First-principles data

Q: What does r2SCAN give for tetragonal MgLiSbO$_4$ (I$\bar{4}$2d, no. 122)?
A: The shear modulus G is 59 GPa and the E-modulus is 152 GPa.

Task: estimate the r2SCAN result for ZnGeWO6 (P312).
Answer: shear modulus G 59 GPa and E-modulus 157 GPa

Q: What does r2SCAN give for hexagonal titanium gallium germanide Ti$_4$GaGe (P$\bar{6}$m2, no. 187)?
A: The shear modulus G is 80 GPa and the E-modulus is 200 GPa.

Task: estimate the r2SCAN result for SmNi4Si (Cmmm).
Answer: shear modulus G 72 GPa and E-modulus 190 GPa

Q: What does r2SCAN give for rhombohedral titanium tantalum nitride TiTaN$_3$ (R$\bar{3}$, no. 148)?
A: The shear modulus G is 112 GPa and the E-modulus is 295 GPa.

Q: What does r²SCAN+rVV10 give for triclinic Pa$_2$GeO$_6$ (P$\bar{1}$, no. 2)?
A: The shear modulus G is 54 GPa and the E-modulus is 142 GPa.

Task: estimate the r2SCAN result for hexagonal Co-Pt compound CoPt$_2$ (P6$_3$mc, no. 186).
Answer: shear modulus G 84 GPa and E-modulus 226 GPa

Q: What does r²SCAN+rVV10 give for BiRe2O6 (C2/c)?
A: The shear modulus G is 96 GPa and the E-modulus is 242 GPa.

Task: estimate the r2SCAN result for trigonal titanium iridium carbide Ti$_4$Ir$_2$C$_3$ (P$\bar{3}$m1, no. 164).
Answer: shear modulus G 148 GPa and E-modulus 370 GPa

Task: estimate the PBEsol result for tetragonal B$_{18}$C$_5$N$_{17}$ (I$\bar{4}$, no. 82).
Answer: shear modulus G 349 GPa and E-modulus 802 GPa

Q: What does r2SCAN give for rhombohedral Ni-Cu-Al compound NiCu$_2$Al$_3$ (R3m, no. 160)?
A: The shear modulus G is 55 GPa and the E-modulus is 144 GPa.

Task: estimate the r²SCAN+rVV10 result for hexagonal cesium niobium tin antimonide CsNb$_3$SnSb$_4$ (P6/mmm, no. 191).
Answer: shear modulus G 19 GPa and E-modulus 48 GPa

Task: estimate the r2SCAN result for orthorhombic potassium nickel sulfide K$_2$Ni$_3$S$_4$ (Fmmm, no. 69).
Answer: shear modulus G 13 GPa and E-modulus 34 GPa

Q: What does PBEsol give for rhombohedral ZnIr$_6$RuMg$_3$P$_6$ (R$\bar{3}$m, no. 166)?
A: The shear modulus G is 82 GPa and the E-modulus is 217 GPa.

Q: What does r2SCAN give for Li2Hf3N4 (P63mc)?
A: The shear modulus G is 144 GPa and the E-modulus is 341 GPa.

Task: estimate the r2SCAN result for monoclinic CuBaB$_2$O$_5$ (C2, no. 5).
Answer: shear modulus G 26 GPa and E-modulus 69 GPa